## lead bismuth telluride (PbBi2Te4) in #166
HSE06+D3 results
volume: 32.5 Å³/atom

## zinc hafnium oxide (ZnHfO3) in #167
DFT-r2SCAN results
volume: 11.8 Å³/atom

## niobium vanadium oxide (NbV3O10) in #75
r2SCAN+U results
volume: 12.8 Å³/atom

## Y2Tc3Ru in P63/mmc, (0001) surface
DFT-r2SCAN results
work function: 2.62 eV

## thallium gold sulfide (Tl2Au4S3) in #59
DFT-HSE06 results
calculated band gap: 1.68 eV
lab value: Tl2Au4S3 (phase not stated): band gap 1.63 eV (direct)

## Zn2AsN3 in #44
DFT-r2SCAN results
density: 5.98 g/cm³
energy above competing phases: 44 meV/atom
cohesive energy: 3.42 eV/atom

## potassium tin ruthenium fluoride (KSn3RuF3) in #221
r2SCAN+rVV10 results
formation energy: -1.67 eV/atom

## Sc-Mn-Co compound ScMnCo2 in #225
DFT-r2SCAN results
mean linear thermal expansion at 300 K in the full quasi-harmonic approximation by r2SCAN: 15.0 10⁻⁶/K
share of the positive part of the expansion at 300 K that modes with a negative Grüneisen parameter cancel, by r2SCAN: 0.00 %
estimated high-temperature thermal pressure coefficient by r2SCAN: 5.72 MPa/K